DFT results

## rutile TiO₂ (No. 136)
DFT-r2SCAN results
G-modulus: 120 GPa
Young's modulus (Y): 307 GPa
Poisson ratio: 0.28
ρ_calc: 4.25 g/cm³
bulk modulus −V(∂P/∂V): 230 GPa
universal elastic anisotropy index: 1.7
expt.: shear modulus 113.6 GPa (rutile, 298 K), Young's modulus 283 GPa (rutile, ceramic), Poisson's ratio 0.28 (296 K, purity 99.6%, sample density 4.01 g/cm3), density 4.2 g/cm³ (rutile, specific gravity), bulk modulus 210 GPa (rutile)

## C11H14N2OS (P-1)
r2SCAN+rVV10 results
number of electrons in occupied 2p states per C atom: 2.8
occupied C 2p band center relative to the valence band maximum: -4.77 eV
number of electrons in occupied 1s states per H atom: 0.6
occupied H 1s band center relative to the valence band maximum: -5.40 eV
number of electrons in occupied 2p states per O atom: 4.6
occupied O 2p band center relative to the valence band maximum: -3.73 eV

## Sr₃Zn₂Al₄ (No. 187)
DFT-r2SCAN results
DOS(E_F): 0.51 per eV per atom

## Tl2ThTe3 (C2/m)
r2SCAN+rVV10 results
energy above hull (E_hull): 0.0 meV atom⁻¹
crystal binding energy relative to isolated atoms: 4.02 eV/atom
ρ_calc: 7.68 g/cm³
DFT+SOC formation energy: -0.882 eV/atom

## Ca2Cu3O5 (Immm)
DFT-r2SCAN results
band gap pressure coefficient: 2.9 meV/GPa
computed volume deformation potential of the band gap a_V: -0.38 eV
computed logarithmic volume derivative of the minimum direct bandgap: -0.32 eV
d(log moment)/d(log volume): 0.15
bulk modulus −V(∂P/∂V): 133 GPa

## CaS2O7 (P-1)
DFT-r2SCAN results
V/N: 16.8 Å3/atom

## Sr3Zn2Ge2 (C2/m)
DFT-r2SCAN results
ε_2 at 3 eV excluding the intraband (Drude) term: 9.9
ε_2 at 5 eV excluding the intraband (Drude) term: 5.6

## Ta5W4 (I4/mmm)
DFT-r2SCAN results
Ta 5d projected DOS at the Fermi level (states/eV per Ta atom): 0.68
W 5d projected DOS at the Fermi level (states/eV per W atom): 0.64